Simulation summary

r2SCAN+rVV10 predicts that polar orthorhombic (Pca21) ZrO2 with Ca on 3.12% of the cation sites and compensating vacancies on 1.56% of the O sites (clamped to the polar phase's (001) plane at +1% biaxial strain, in its own lowest orientation, one quasi-random Zr31CaO63 cell) (remark: not checked against measurements) has an energy relative to the polar orthorhombic Pca2_1 film of -5.4 meV per formula unit.
r2SCAN gives Zn interstitial in a-SiO2 (charge 0, mean over cells) (remark: not checked against measurements; a learned potential made the glass) a barrier for 10 Å migration out of its deepest site of 1.07 eV.